formula; space group; case; theory; remark; result
m-hafnium dioxide; -; In–N complex (In_{Hf}–N_{O}), charge-state-specific ground-state geometry; HSE06; "the supercell may bias an open shell's anisotropy; not checked against measurements"; "strain derivative of the defect formation energy, dE_f/dε, for biaxial tension in the (001) plane, q = +3, E_F at the VBM -42 meV/%; rate of change of formation energy with axial tensile strain, stress applied along [100] only, charge +3, electron chemical potential at the valence band maximum -33 meV/%"
bixbyite indium sesquioxide; Ia-3; Mg–vacancy complex (Mg_{In}–V_{In}), charge-state-specific ground-state geometry; DD-r2SCAN; "the pair may not be bound; the supercell may bias an open shell's anisotropy; not checked against measurements"; "minimum dE_f/dε over defect orientations for biaxial tensile strain in the (001) plane, q = -3, E_F at the VBM -70 meV/%; (dE_f/dε_∥)_max over orientations, (001) biaxial strain, tension positive, q = -3, E_F = E_VBM -35 meV/%; lowest slope of formation energy vs. tensile strain among defect orientations, uniaxial stress along [110], charge -3, Fermi level at the valence band maximum -50 meV/%; max ∂E_form/∂ε for [110] uniaxial stress, tension positive, maximum taken over orientations, charge state q = -3, ε_F = VBM 11 meV/%"
β-silicon nitride; -; Fe-on-Si substitution (Fe_{Si}), charge-state-specific ground-state geometry; HSE06; "the spin is unsure; the supercell may bias an open shell's anisotropy; not checked against measurements"; "slope of the defect formation energy versus biaxial strain in the (001) plane (tensile positive) for charge state 0 -218 meV/%; strain derivative of the defect formation energy for uniaxial stress along [100] (tensile strain positive), charge state 0, minimum over defect orientations -92 meV/%; rate of change of the formation energy with uniaxial-stress tensile strain along [100], q = 0, highest value over orientations -31 meV/%"
ordered Hf0.5Zr0.5O2; Pc; C–Sr complex (C_{O}–Sr_{Hf}), ordered phase of the alloy, minimum-energy defect configuration at each q; DD-r2SCAN; "the supercell may bias an open shell's anisotropy; not checked against measurements"; "strain derivative of the defect formation energy, dE_f/dε, for biaxial tension in the (001) plane, q = -1, E_F at the VBM -247 meV/%; rate of change of formation energy with axial tensile strain, stress applied along [100] only, charge -1, electron chemical potential at the valence band maximum -82 meV/%"
sapphire (aluminium oxide); -; Tc-on-Al substitution (Tc_{Al}), charge-state-specific ground-state geometry; HSE06; "the supercell may bias an open shell's anisotropy; not checked against measurements"; "slope of the defect formation energy versus biaxial strain in the (001) plane (tensile positive) for charge state 0 -190 meV/%; strain derivative of the defect formation energy for uniaxial stress along [100] (tensile strain positive), charge state 0, minimum over defect orientations -73 meV/%; rate of change of the formation energy with uniaxial-stress tensile strain along [100], q = 0, highest value over orientations -56 meV/%"
beta-Ga2O3; C2/m; Mg on Ga's site next to Sn on Ga's site, in its lowest form at each charge; HSEsol; "the supercell may bias an open shell's anisotropy; not checked against measurements"; "strain derivative of the defect formation energy, dE_f/dε, for biaxial tension in the (001) plane, q = +1, E_F at the VBM -156 meV/%; rate of change of formation energy with axial tensile strain, stress applied along [100] only, charge +1, electron chemical potential at the valence band maximum -31 meV/%"
MgO; Fm-3m; N on O's site next to Ti on Mg's site, in its lowest form at each charge; DD-r2SCAN; "the supercell may bias an open shell's anisotropy; not checked against measurements"; "(dE_f/dε_∥)_min over orientations, (001) biaxial strain, tension positive, q = 0 -91 meV/%; (dE_f/dε_∥)_max over orientations, (001) biaxial strain, tension positive, q = 0 -58 meV/%; strain derivative of the defect formation energy for uniaxial stress along [110] (tensile strain positive), charge state 0, minimum over defect orientations -43 meV/%; rate of change of the formation energy with uniaxial-stress tensile strain along [110], q = 0, highest value over orientations -27 meV/%"
cubic Y2O3; Ia-3; Ge on Y's site next to N on O's site, in its lowest form at each charge; r2SCAN; "the supercell may bias an open shell's anisotropy; not checked against measurements"; "minimum dE_f/dε over defect orientations for biaxial tensile strain in the (001) plane, q = +1, E_F at the VBM 53 meV/%; (dE_f/dε_∥)_max over orientations, (001) biaxial strain, tension positive, q = +1, E_F = E_VBM 114 meV/%; lowest slope of formation energy vs. tensile strain among defect orientations, uniaxial stress along [110], charge +1, Fermi level at the valence band maximum 3 meV/%; max ∂E_form/∂ε for [110] uniaxial stress, tension positive, maximum taken over orientations, charge state q = +1, ε_F = VBM 65 meV/%"
hafnon (hafnium orthosilicate); -; La–Ti complex (La_{Hf}–Ti_{Hf}), charge-state-specific ground-state geometry; HSEsol; "the supercell may bias an open shell's anisotropy; not checked against measurements"; "strain derivative of the defect formation energy, dE_f/dε, for biaxial tension in the (001) plane, q = +1, E_F at the VBM -141 meV/%; lowest slope of formation energy vs. tensile strain among defect orientations, uniaxial stress along [100], charge +1, Fermi level at the valence band maximum -74 meV/%; max ∂E_form/∂ε for [100] uniaxial stress, tension positive, maximum taken over orientations, charge state q = +1, ε_F = VBM -59 meV/%"
quartz (silicon dioxide); P3_221; Al–Na complex (Al_{Si}–Na_{i}), charge-state-specific ground-state geometry; r2SCAN; "the supercell may bias an open shell's anisotropy; not checked against measurements"; "strain derivative of the defect formation energy, dE_f/dε, for biaxial tension in the (001) plane, q = +1, E_F at the VBM -119 meV/%; lowest slope of formation energy vs. tensile strain among defect orientations, uniaxial stress along [100], charge +1, Fermi level at the valence band maximum -81 meV/%; max ∂E_form/∂ε for [100] uniaxial stress, tension positive, maximum taken over orientations, charge state q = +1, ε_F = VBM 5 meV/%"
tetragonal rutile stannic oxide; -; Pd-on-Sn substitution (Pd_{Sn}), charge-state-specific ground-state geometry; r2SCAN; "the supercell may bias an open shell's anisotropy; not checked against measurements"; "strain derivative of the defect formation energy, dE_f/dε, for biaxial tension in the (001) plane, q = -1, E_F at the VBM 25 meV/%; rate of change of formation energy with axial tensile strain, stress applied along [100] only, charge -1, electron chemical potential at the valence band maximum 5 meV/%"
disilicon dinitride oxide; Cmc2_1; C–N complex (C_{N}–N_{O}), charge-state-specific ground-state geometry; DD-r2SCAN; "the supercell may bias an open shell's anisotropy; not checked against measurements"; "strain derivative of the defect formation energy, dE_f/dε, for biaxial tension in the (001) plane, q = -1, E_F at the VBM -149 meV/%; rate of change of formation energy with axial tensile strain, stress applied along [100] only, charge -1, electron chemical potential at the valence band maximum -88 meV/%"
rutile GeO2; P42/mnm; Cr on Ge's site, in its lowest form at each charge; DD-r2SCAN; "the supercell may bias an open shell's anisotropy; not checked against measurements"; "strain derivative of the defect formation energy, dE_f/dε, for biaxial tension in the (001) plane, q = -1, E_F at the VBM -62 meV/%; rate of change of formation energy with axial tensile strain, stress applied along [100] only, charge -1, electron chemical potential at the valence band maximum -16 meV/%"
CaF2; Fm-3m; Na on Ca's site next to a vacancy of F, in its lowest form at each charge; HSE06; "the supercell may bias an open shell's anisotropy; not checked against measurements"; "minimum dE_f/dε over defect orientations for biaxial tensile strain in the (001) plane, q = +1, E_F at the VBM -56 meV/%; (dE_f/dε_∥)_max over orientations, (001) biaxial strain, tension positive, q = +1, E_F = E_VBM 8 meV/%; lowest slope of formation energy vs. tensile strain among defect orientations, uniaxial stress along [110], charge +1, Fermi level at the valence band maximum -19 meV/%; max ∂E_form/∂ε for [110] uniaxial stress, tension positive, maximum taken over orientations, charge state q = +1, ε_F = VBM 11 meV/%"
monoclinic zirconium oxide; P2_1/c; F–Sc complex (F_{O}–Sc_{Zr}), charge-state-specific ground-state geometry; HSEsol; "the supercell may bias an open shell's anisotropy; not checked against measurements"; "strain derivative of the defect formation energy, dE_f/dε, for biaxial tension in the (001) plane, q = +1, E_F at the VBM 9 meV/%; rate of change of formation energy with axial tensile strain, stress applied along [100] only, charge +1, electron chemical potential at the valence band maximum 17 meV/%"
rhombohedral LaAlO3; R-3c; Ni on Al's site, in its lowest form at each charge; DD-r2SCAN; "rough, as the host's stress is far from linear; the supercell may bias an open shell's anisotropy; not checked against measurements"; "slope of the defect formation energy versus biaxial strain in the (001) plane (tensile positive) for charge state 0 -47 meV/%; strain derivative of the defect formation energy for uniaxial stress along [100] (tensile strain positive), charge state 0, minimum over defect orientations -26 meV/%; rate of change of the formation energy with uniaxial-stress tensile strain along [100], q = 0, highest value over orientations 5 meV/%"